DFT results

crystal, space group, case, theory, calculated Eg [eV]
GeSi₃O₈, C2/m, +2% uniaxial strain along [001], GW (G0W0 from PBE), 6.9
WTi₃Si₂Ta₂, Pm, -, revTPSS, 0.0
InGa₅P₅As, P3m1, +2% uniaxial strain along [0001], HSE06@PBE, 1.3
ZrTaAl₄, Imma, on the lattice of TiTaAl4, GGA-PBE, 0.0
gallium monoselenide, -, "isolated sheet, +0.8% biaxial strain in its plane", HSE06@PBE, 2.8
YScIn₂Al₂N₆, P3m1, -, HSE, 2.6
TiTaSiGe, Pmm2, -, GGA-PBE, 0.0
InBP₂, P3̄m1, on the lattice of ScBP2, r²SCAN+rVV10, 0.0